Computed values

* MoCr2Si6 [No. 21]: hybrid DFT (HSE06) ε_∞ 23.7, optical index n 4.87, birefringence 0.504, below-bandgap Fresnel reflectance 0.434, electronic polarisability 23.2 Å³ per formula unit
* BaYAgSeS2 [No. 63]: r2SCAN+rVV10 and r2SCAN Fröhlich polaron constant α of conduction electrons 2.25, polaron binding energy E_pol (electron) 61 meV, polaron-renormalized electron effective mass 1.3 m0, Fröhlich α (holes) 2.09, hole polaron binding energy 56 meV, m* (hole polaron) 1.0 m0